DFT results

Task: estimate the PBEsol result for TiPtAu7 in Imm2, orthorhombic.
Answer: formation energy -0.14 eV/atom

Q: What does r2SCAN give for the neutral H interstitial in CoPdGe4 in R-3m, rhombohedral (24-atom cell)?
A: The density of states within about 0.4 eV of the Fermi level is 0.333 states/eV per atom.

Q: What does PBEsol give for the (001) surface of CeNbO4 in I41/a (5.6 Å film)?
A: The net magnetic moment is 0.17 μB/atom.

Q: What does DD-RSH-CAM give for Ga2CrAlO6 in R3, rhombohedral?
A: The computed band gap is 6.71 eV.

Task: estimate the PET-OMAD-S (machine-learned potential) result for In4AsPSb2 in I-4, tetragonal.
Answer: bulk modulus 48 GPa

Q: What does r²SCAN+D3(BJ)-ATM give for a sheet of Pt3Se4Te2 in Cm (1 layer) (remark: doubtful)?
A: The ionization energy is 5.15 eV.

Task: estimate the r2SCAN result for a neutral missing Pt atom (site 1 of 3) in IrPt3Ge4 in Pm, monoclinic (32-atom cell).
Answer: density of states within about 0.4 eV of the Fermi level 0.256 states/eV per atom

Q: What does rMS-RPBEl give for the (101) surface of Sr4Mg5La in P4/mmm, tetragonal (12.0 Å film) (remark: doubtful: it includes the strain energy of another functional's geometry)?
A: The surface energy is 0.62 J/m2.

Q: What does PET-OMAD-S+D3(BJ) (machine-learned potential) give for ZrSn4S10 in C2/m, monoclinic?
A: The volume is 21.0 Å³/atom.

Q: What does r2SCAN give for a neutral missing Y atom (11-fold site) in Y6PdBi2 in P31m, trigonal (27-atom cell)?
A: The mean outward shift of the defect site's first shell of neighbours is -0.020 Å and the largest shift of a host atom is 0.322 Å.

Q: What does LDA give for a substitutional Cd impurity at the Ga site (site 1 of 2) in AgAuGa2Se4 in I-4, tetragonal (1 in 10) (remark: doubtful: it includes the strain energy of another functional's geometry)?
A: The substitution energy is 0.81 eV.

Q: What does r2SCAN give for BeZnSn2As4 in I-42m, tetragonal?
A: The formation energy is -0.26 eV/atom.

Q: What does HSE06 give for CsHfTe2 in R3m?
A: The volume is 34.0 Å³/atom.

Task: estimate the LDA result for a neutral Al vacancy (site 1 of 3) in Ga3Al3PAs5 in P1 (24-atom cell, from the pure elements) (remark: doubtful: it includes the strain energy of another functional's geometry).
Answer: formation energy 4.23 eV

Task: estimate the LDA result for the (11-20) surface of NaLiZnTe2 in P3m1, trigonal (13.3 Å film) (remark: doubtful: it includes the strain energy of another functional's geometry).
Answer: surface energy 0.34 J/m2

Q: What does optB88-vdW give for a neutral missing W atom (site 1 of 3) in NbW3SSe7 in Pm, monoclinic (24-atom cell, from the pure elements) (remark: doubtful: it includes the strain energy of another functional's geometry)?
A: The formation energy is 3.48 eV.

Q: What does SevenNet-l3i5 (machine-learned potential) give for the (10-10) surface of La3CrAl3Ge2 in P-62m, hexagonal (12.4 Å film)?
A: The surface energy is 0.76 J/m2.

Task: estimate the HSE06 result for the (100) surface of Ta4Mo in I4/m, tetragonal (14.6 Å film).
Answer: work function 4.05 eV

Q: What does r²SCAN+D3(BJ) give for the (110) surface of HgZn2S3 in P21, monoclinic (11.4 Å film)?
A: The surface energy is 0.51 J/m2.

Task: estimate the vdW-DF2 result for the (101) surface of Cu2O in P43212 (7.0 Å film) (remark: doubtful: the cells may differ in a second way, such as a distortion that only some of them made, so their differences needn't come from the stated change).
Answer: ionization energy 5.43 eV
Experiment gives Cu2O (Pn-3m) an ionisation energy of 5.15 eV (photoemission threshold).

Q: What does r2SCAN give for ZnPbSe2 in P4/mmm, tetragonal?
A: The transverse speed of sound in a polycrystal is 1.986 km/s and the elastic Debye temperature is 226.8 K.

Task: estimate the r2SCAN result for a substitutional Li impurity at the Pd site (next to 4 Mo and 8 Pd) in MgMoPd6 in P4/mmm, tetragonal (1 in 24).
Answer: substitution energy 0.21 eV

Task: estimate the PBE0 result for a substitutional S impurity at the Se site in chalcopyrite CuBSe2 (1 in 16).
Answer: computed widest gap near the Fermi level 3.070 eV and computed gap between filled and empty levels 3.070 eV

Task: estimate the r2SCAN result for a neutral missing Y atom (site 1 of 2) in Y2Cu2GeSn in P3m1, trigonal (24-atom cell, from the pure elements).
Answer: formation energy 3.56 eV

Task: estimate the r2SCAN result for a substitutional Ge impurity at the Si site in Ca2Pd3Si in R-3m, rhombohedral (12.5% Ge).
Answer: density of states within about 0.4 eV of the Fermi level 0.338 states/eV per atom

Q: What does HSE12s give for the (101) surface of Sc2Cu2Sn in P4/mbm (4.7 Å film)?
A: The computed band gap is 0.00 eV.

Q: What does PBEsol give for the (100) surface of beta-TiCu4 (8.9 Å film)?
A: The density of states within about 0.4 eV of the Fermi level is 0.579 states/eV per atom.

Task: estimate the PBEsol result for Cu2CdSiS2Te2 in Fmm2, orthorhombic.
Answer: formation energy -0.29 eV/atom

Q: What does r2SCAN give for wurtzite-stannite Cu2ZnGeS4 in Pmn21, orthorhombic?
A: The volume is 18.5 Å³/atom.

Task: estimate the PBEsol result for a substitutional P impurity at the O site (6-fold site) in Ca6SnO8 in Fm-3m, cubic (1 in 16).
Answer: substitution energy 7.94 eV

Q: What does PET-OMat-S (machine-learned potential) give for Sc6C2Bi3 in I4/mmm?
A: The shear modulus (Hill average) is 36.85 GPa, the Young's modulus (Hill average) is 94.01 GPa, the elastic constant C11 is 137.2 GPa, the elastic constant C12 is 53.03 GPa, the elastic constant C13 is 36.00 GPa and the elastic constant C33 is 110.8 GPa.

Task: estimate the B3LYP result for a substitutional S impurity at the O site (next to 2 Mn and 1 W) in Mn2HfWO8 in Cmmm, orthorhombic (1 in 16) (remark: not the ground state).
Answer: net spin moment of the cell 16 μB and largest spin moment on one atom 3.736 μB